Calculated properties

At the PBE0-D3(BJ) level, gaseous [ScH3]2 shows a shortest Sc-H distance, centre to ligand of 1.832 Å, a longest center-to-ligand Sc-H distance of 1.966 Å, an intrinsic atomic orbital partial charge on the central scandium of 1.07 e, a central-atom Sc charge from Bader charge analysis of 1.81 e and a through-space distance between the two central atoms of 2.491 Å.

At the ωB97X-D3(BJ) level, gaseous ScH3⁺ (doublet, rearranged, cation of: scandium trihydride) shows a smallest Sc–H separation of 1.776 Å.